Calculated properties

Q: What does r2SCAN+rVV10 give for HgNa2Te2 (I-42d, #122)?
A: The D_calc is 5.50 g cm⁻³, the signed distance to the hull of all other phases (positive above) is -11 meV/atom and the cohesive energy (E_coh) is 2.34 eV per atom.